Calculated properties

Ru2AuAl3 (space group Cmmm) was studied in DFT (r2SCAN), where its Ru 4d contribution to N(EF) in states per eV per Ru atom equals 0.29, its Au 5d contribution to N(EF) in states per eV per Au atom equals 0.052 and its Al 3p contribution to N(EF) in states per eV per Al atom equals 0.091.